monoclinic In8P5Sb3 (No. 6), neutral point defect P_Sb (site 2 of 3), supercell size: 32 atoms, reference: pure elements by DFT (PBEsol) → ΔEf -0.47 eV
tetragonal intermetallic CoPtNi3Al3 (No. 99), neutral point defect Ni_Co, supercell size: 32 atoms, reference: pure elements by HSE06 hybrid DFT (remark: doubtful: it includes the strain energy of another functional's geometry) → ΔEf -0.38 eV
Rb2AsP2 (Fmmm), neutral P-on-As antisite, 50-atom cell, from the pure elements by DFT-LDA (remark: doubtful: it includes the strain energy of another functional's geometry) → ΔEf -0.13 eV
Co3Sn4 (R-3m), neutral Sn vacancy (6-fold site), 28-atom cell, Sn-rich by DFT (PBEsol) → ΔEf 3.72 eV
Y2Pt4NiAl3 (P-4m2), neutral Al vacancy (8-fold site), 30-atom cell, from the pure elements by DFT (PBEsol) → ΔEf 2.46 eV
tetragonal scandium silver telluride ScAgTe2 (No. 113), neutral point defect V_Te, supercell size: 32 atoms, reference: pure elements by SevenNet-l3i5 (machine-learned potential) → ΔEf 2.03 eV
YSc4 (C2/m), neutral Sc-on-Y antisite, 30-atom cell, Y-rich by PET-OMat-S (machine-learned potential) → ΔEf -0.12 eV
trigonal scandium niobium boride ScNb2B6 (No. 162), neutral point defect V_B, supercell size: 54 atoms, reference: pure elements by OFR2 (remark: doubtful: it includes the strain energy of another functional's geometry) → ΔEf 1.67 eV
trigonal ZrPtSe2Te2 (No. 164), neutral point defect V_Pt, supercell size: 24 atoms, reference: pure elements by HSE06 hybrid DFT (remark: doubtful: it includes the strain energy of another functional's geometry) → ΔEf 3.04 eV
monoclinic In3GaN2As2 (No. 8), neutral point defect V_In (next to 1 N), supercell size: 48 atoms, reference: pure elements by N12 (remark: doubtful: it includes the strain energy of another functional's geometry) → ΔEf 2.23 eV
monoclinic CuGe2P3 (No. 9), neutral point defect V_P (site 3 of 3), supercell size: 36 atoms, reference: pure elements by PET-OMAD-S (machine-learned potential) → ΔEf 1.57 eV
monoclinic Mo2Ru3Si3Ge2 (No. 10), neutral point defect Ge_Si (next to 2 Ge, 4 Mo, 4 Ru and 4 Si), supercell size: 30 atoms, reference: pure elements by HSE06 hybrid DFT (remark: doubtful: it includes the strain energy of another functional's geometry) → ΔEf 0.55 eV